Calculated properties

crystal & space group & case & method & remark & result \\
\hline
TiN(111) with a full next-N-site layer of O, one in three of them bearing H & - & band of the antisymmetric Ti-O stretch of OH bonded to three Ti (2 modes per cell) at the reacting site before the step O-H* + SiMe3(NMe2) → O-SiMe3* + HNMe2, lateral cell size 0.9 nm² & r2SCAN+rVV10 & an idealized termination & avg. bond length (stretching bonds) 2.130 Å; Cartesian interatomic force constant along the bond 3.4 eV/Å² \\
hydroxylated (001) surface of monoclinic ZrO$_{2}$ with 7.5 bridging OH groups per nm² & - & surface Zr atom (bonded to 6 O, and to Cl of the adsorbate; 1.1 Å below the adsorbate-free surface's top heavy atom) beside the adsorbed product of the step O-H* + AlCl3 → O-AlCl2* + HCl, coverage = 0.93/nm2 & r2SCAN+rVV10 & the product may have lower forms & distance from Zr to its nearest bonded O neighbour 1.99 Å; Zr-O bond length (max) 2.33 Å; length of the Zr-Cl bond to the adsorbed species 2.73 Å \\
unfunctionalized GaN(10$\bar{1}$0) & - & ordered monolayer of the carboxylic acid C8H8O2 (R-COOH → RCOO* + H*, R = benzyl, H* on a surface anion), areal density 4.06 nm⁻², 2-molecule supercell & r2SCAN+rVV10 on rev-vdW-DF2 geometries & this kind of calculation missed its lab check; such changes were mostly too negative & coating-induced work function change Δφ from the vacuum level shift under flat-band conditions -0.76 eV \\
sapphire (Al$_{2}$O$_{3}$) & - & Hf$_\text{Al}$–V$_\text{O}$ pair, charge -2, spin 1/2, about C1 symmetry, nucleus: Al with 3 O at 1.92 to 2.08 Å, 2.63 Å from the atom with the most spin & PBEsol on HSE06 geometries & - & ²⁷Al quadrupolar coupling constant -11.7 MHz; net unpaired spin inside the atomic Voronoi polyhedron 0.162 electrons \\
bare Mo(110) & - & surface Mo atom (bonded to 10 Mo, and to 2 C of the adsorbate; 0.1 Å above the adsorbate-free surface's top heavy atom; one of 2 alike) beside intact adsorbed SiPh(OMe)3, coverage 0.65 per nm² & PBEsol ΔSCF on r2SCAN+rVV10 geometries & its lab check passed, but had no case like this & Mo 3d5/2 core-level binding energy (CLBE, Fermi-level reference, aligned to one measured peak) 227.74 eV; XPS chemical shift of Mo 3d5/2 from the substrate component -0.16 eV \\
pristine Ti(0001) & - & ordered monolayer of the amine C12H27N (R-NH2 → RNH2*, R = dodecyl), areal density 4.49 nm⁻², 1-molecule supercell & rev-vdW-DF2 & not checked against measurements; r2SCAN+rVV10's magnetism here may be an artefact; without spin, though the layer may be magnetic & average reaction energy per adsorbate (uncoated surface and gas as reference, negative = favourable) -2.03 eV; area-normalized reaction energy with respect to the uncoated substrate and the vapor (negative values favorable) -9.1 eV/nm² \\
H/AlN(0001), with the reaction site excluded from the H coverage & - & reaction GaCl3(g) + NH2* → NH(GaCl2)* + HCl(g) (exchange with a surface group; the two bonds swap partners) at a surface Al atom, θ_H = 0.75 ML, neighbouring Al site occupied by H, cell area 1.00 nm² & r2SCAN+rVV10 & not checked against measurements; a higher saddle may lie on the way; a lower path may exist; no saddle was found; the surface rearranged as it relaxed & barrier height with respect to the start of the path 3.19 eV \\
ZrO$_{2}$:Na (6.25 cat%) in the monoclinic P21/c phase with compensating V_O on 4.69% of sites & - & σ = 0, single SQS configuration, Zr$_{30}$Na$_{2}$O$_{61}$ & DFT-LDA & - & direction-averaged clamped-strain static permittivity 18.4; ε$_{min}$^S (static, smallest principal value) 15.7; intermediate principal low-frequency dielectric constant at constant strain, ionic plus electronic 19.3; maximum principal static dielectric constant, strain-clamped 20.3 \\
RuH$_{2}$(PF$_{3}$)$_{4}$ adsorbed on Ru(0001) with a precoverage of 5.7 NH nm⁻² & - & simulation cell of 1.59 nm² in the surface plane & r2SCAN+rVV10//rev-vdW-DF2 & the same calculation in rev-vdW-DF2 missed its lab check on clean surfaces; an adsorbed state may be short-lived; only a state on top of the layer, and a chemisorbed one may have been missed; it may split as it lands & binding energy to the surface (negative if bound) -0.89 eV \\
a-InGaO (In:Ga = 1:1) & - & In atom (bonded to 5 O; to 4 O without the defect; 3.41 Å from the defect) at an O vacancy (charge +2; the missing O was bonded to 1 In and 2 Ga; nearest metals In at 2.2 Å, Ga at 2.4 Å, Ga at 2.8 Å, In at 2.9 Å and In at 3.4 Å) & HSE06 on r2SCAN geometries & such values missed their lab check, which had only other elements; a learned potential made the glass; includes a lasting rearrangement of the glass & ¹¹⁵In quadrupole coupling C_Q (eQV_zz/h) 303 MHz \\
ZrHfO$_{4}$ & Pc, No. 7 & Sr$_\text{Hf}$–Ti$_\text{Hf}$ pair, polar orthorhombic phase, alternating Hf/Zr (001) layers, charge state -1, S = 1/2, approximately C1 symmetry & DD-PBE0 on HSE06 geometries & this charge is never the stable one & total spin population on the Hf atoms -0.02 electrons; total spin population on the O atoms 1.00 electrons; total spin population on the Sr atoms 0.02 electrons; total spin population on the Ti atoms 0.00 electrons; total spin population on the Zr atoms 0.00 electrons \\
an NbOI2-type monolayer of NbOCl2 & - & at -1% biaxial strain, relaxed from a polar start & r2SCAN meta-GGA & the same calculation in r2SCAN+rVV10 missed its lab check & polar metal displacement d$_{M}$ along the metal–oxygen chain 0.097 Å \\
beta-Si3N4 & P63/m & Se on N's site, 2c (on the threefold axis) N site, charge -1 & HSE06 hybrid DFT & its small supercell probably lowers the symmetry & smallest eigenvalue of the on-site force-constant matrix of Se 9.1 eV/Å²; on-site IFC of Se (intermediate axis) 23.2 eV/Å²; largest eigenvalue of the on-site force-constant matrix of Se 26.9 eV/Å² \\
NF$_{3}$ on the 2×1 reconstructed Si(100) surface terminated by one F per dimer atom & - & undissociated, 0.85 molecules/nm² & r2SCAN+rVV10 & at best metastable, as a reacted form is lower in r2SCAN+rVV10 & d$_{min}$(N_ads···F_surf), nonbonded 2.84 Å; largest F-N bond length change upon adsorption 0.042 Å \\
pristine Co(0001) & - & ordered monolayer of the carboxylic acid C13H23F3O2 (R-COOH → RCOO* + ½ H2, R = 12,12,12-trifluorododecyl) & rev-vdW-DF2 & this kind of calculation missed its lab check & packing density with the lowest energy per molecule among 3.17, 3.81 and 4.76 4.76 molecules/nm² \\
GaN:Be,Zr (25 and 25 cat%, respectively), layered hexagonal structure with the layers fixed flat & - & σ = 0, single SQS configuration, Ga$_{24}$Be$_{12}$Zr$_{12}$N$_{48}$ & r2SCAN+rVV10 & - & V/N$_{cation}$ 22.56 Å³; axial ratio c/a 1.430 \\
α-cristobalite SiO$_{2}$(101) surface with 4.9 single silanol groups per nm² & - & band of the rock of CH3 bonded to Al (mixed with the motion of the slab's own bonds; 2 modes per cell) at the reacting site after the step O-SiMe3* + AlMe2(OiPr) → O-AlMe(OiPr)* + SiMe4 (earlier: SiMe3(NMe2) binds at O-H and loses NMe2 as HNMe2), lateral cell size 1.6 nm² & rev-vdW-DF2 & not checked against measurements; the product may have lower forms; less sure, as it couples to atoms that were held & integrated IR absorption intensity per cell, polarised along the surface normal 24 km/mol \\
w-Zn$_{0.67}$Mg$_{0.33}$O with 12.5% Al and 6.25% compensating vacancies on the cation sublattice & - & zero stress, single Zn$_{23}$Mg$_{16}$Al$_{6}$O$_{48}$ SQS, homogeneous polarization switching via the nonpolar h-BN-like phase & r2SCAN meta-GGA & - & spontaneous polarisation along c, taken as half the switched charge 80.3 μC cm⁻² \\
gaseous As(NEt2)2(OH) & - & name: bis(diethylamino)(hydroxy)arsine & PBE0-D3(BJ)//ωB97X-D3(BJ) & not checked against measurements; the ion is at best metastable & adiabatic electron affinity EA_ad -0.52 eV; anion VDE 1.37 eV \\
NbP & I4$_{1}$md, No. 109 & isolated 0.67 nm thick (100) slab, 4 atomic planes, ordered array of 2.6 F adatoms per nm² on the upper surface, at 300 K, current flow in the [010] direction & RPBE on rescaled r2SCAN geometries & not checked against measurements & width-normalized ballistic conductance at ΔE$_{F}$ = -0.2 eV 3.73 G₀/nm; width-normalized ballistic conductance at ΔE$_{F}$ = -0.1 eV 3.22 G₀/nm; width-normalized ballistic conductance at ΔE$_{F}$ = +0.1 eV 3.60 G₀/nm; width-normalized ballistic conductance at ΔE$_{F}$ = +0.2 eV 2.97 G₀/nm \\
MoOBr* ⟶ MoBr* + O* on a 8.9 nm⁻² O-precovered, Si-terminated Mo$_{3}$Si(110) surface & - & simulation cell of 1.35 nm² in the surface plane & rev-vdW-DF2 & this method missed its lab check on clean surfaces' barriers; the layer has a lower arrangement that the search missed; the layer rearranges into a higher form than its reference, and a lower one may exist & change in transition-state energy from the clean surface, with both energies relative to the gas 0.18 eV \\
the gas-phase protolysis AlH2(CH3) + H2 → AlH3 + CH4 & - & - & r2SCAN-D4//ωB97X-D3(BJ) & the same calculation in ωB97M-V missed its lab check on activation energies & activation enthalpy ΔH‡ at 298 K for the singlet pathway from isolated reactants 87.8 kJ/mol \\
Y–O cleavage reaction Y(OH)$_{2}$(H$_{2}$O)–OSi(OH)$_{3}$ + H$_{2}$O$_{2}$ in water (yttrium silicate cluster model, O–O bond unbroken) & - & 3 additional explicit waters, etchant concentration 1 mol/L, via initial coordination of the entering group to the metal & ωB97M-V/SMD//B3LYP-D4 & this method missed its lab check; the change with temperature is unreliable; the metal has fewer neighbors than in many solids, so may react far more easily than its film; the metal may hold too few waters; ωB97M-V's barriers on metals are below measured ones; forms with a further bridge, which can be much lower, were left out & Gibbs free energy barrier at 80 °C (largest rise from the reactants or any preceding minimum) 35.4 kJ/mol; lg(k/s⁻¹) per bond from Eyring theory at 80 °C and c(etchant) = 1 mol/L 7.6 \\
gaseous hafnium tetrachloride (HfCl4) & - & Cl atom (bonded to Hf; one of 4 alike), isolated molecule & all-electron r2SCAN ΔSCF on r2SCAN+rVV10 geometries & its lab check passed, but lacked some of these elements & Cl 2p3/2 XPS chemical shift referenced to the Cl atom bonded to H in the free HCl molecule -1.22 eV \\
the gas-phase ion-pair formation e⁻ + Te(NH2)(NEt2) → Te(NH2)⁻ + NEt2⁺ (rearranged) + e⁻ & - & - & PBE0-D3(BJ)//ωB97X-D3(BJ) & not checked against measurements & E$_{th}$ (thermochemical, 0 K) 5.39 eV \\
step in which adsorbed IrF$_{6}$ and adsorbed B react to give adsorbed IrF$_{5}$ and adsorbed BF on Ir(100) & - & - & optB88-vdW//rev-vdW-DF2 & this method puts whole depositions too far uphill & ΔE$_{rxn}$ (species adsorbed separately) -2.57 eV \\
bare GaAs(110) & - & surface As atom (bonded to 3 Ga, and to Sn of the adsorbate; 0.4 Å below the adsorbate-free surface's top heavy atom) beside intact adsorbed Sn(NMe2)4, coverage 0.74 per nm² & HSE06 ΔSCF on r2SCAN+rVV10 geometries & its lab check passed, but had no case like this; partly dissociated, with a bond stretched by over 18%; its calibration, in a metal, may not carry over & As 3d5/2 BE (vs. E$_{vac}$ of the adsorbate-free surface, one-point calibration to experiment) 45.71 eV \\
SiH$_{2}$CH$_{3}$ adsorbate on a tetragonal WSi$_{2}$(112) slab with Si termination and a pre-existing O adlayer of 12.9 atoms nm⁻² & - & simulation cell of 1.24 nm² in the surface plane & rev-vdW-DF2 & the surface itself rearranges; may include a further rebuilding of the surface & net charge of the adsorbed species by Bader analysis 0.03 e; work function change upon adsorption, ΔΦ -0.45 eV; highest harmonic vibrational frequency of the adsorbate 3060 cm-1 \\
homogeneous gas reaction in which MoOF$_{4}$ and BCl$_{3}$ swap ligands to yield MoOClF$_{3}$ and BCl$_{2}$F & - & - & ωB97M-V//ωB97X-D3(BJ) & - & Eckart tunneling coefficient of the highest-lying transition state at 100 °C 1; Eckart tunneling coefficient of the highest-lying transition state at 200 °C 1; Eckart tunneling coefficient of the highest-lying transition state at 300 °C 1; Eckart tunneling coefficient of the highest-lying transition state at 400 °C 1 \\
ReAl$_{6}$ & Cmcm, No. 63 & 0.2 at.% Al-rich & RPBE + dilute-defect thermodynamics & the same calculation in r2SCAN missed its lab check on diffusion in compounds; a lower path may exist & effective Arrhenius activation energy at 300 °C for interstitial diffusion of Re along [010], defect formation included 5.04 eV \\
interstitial Sn in H-free amorphous SiOC at 9% C & - & ensemble mean over amorphous models, lowest-energy site in each & DD-PBE0 on r2SCAN geometries & not checked against measurements; the glass is a bond-switching model & transition level (+2/0) above E$_{v}$ 3.70 eV \\
Ir in place of one Al atom in the top plane of the Al/Ir-terminated IrAl(110) surface & - & - & RPBE on rescaled rev-vdW-DF2 geometries & the same calculation in rev-vdW-DF2 missed its lab check on pure metals & E$_{sub}$ (Ir replacing Al, solid Ir and Al as references) 2.80 eV; segregation energy relative to the equivalent site 4.4 Å below the surface (negative if this site is favored) -1.09 eV \\